initially clean AlN(10-10) with 9.7 adsorbed HF molecules per nm², reaction HF(g) → HF(surface, split or whole), periodic surface cell, 0.93 nm² in area / (RPA+rSE)@PBEsol//r2SCAN+rVV10 (remark: not checked against measurements; a rebuilt layer, which a real surface needn't reach) / mean energy change of the reaction on going from zero to this coverage -2.73 eV
transition state for the oxidative addition reaction Ni(PF3)3 + HCl → NiHCl(PF3)3 in the gas phase, along the singlet reaction coordinate / ωB97X-D3(BJ) / interatomic distance R(Cl-H) of the cleaving bond 1.82 Å / Cl–H Mayer BO (bond being broken) 0.24 / incipient Ni–Cl bond distance 2.24 Å / Ni–Cl Mayer bond order (forming bond) 0.72 / incipient Ni–H bond distance 1.46 Å / Ni–H Mayer bond order (forming bond) 0.58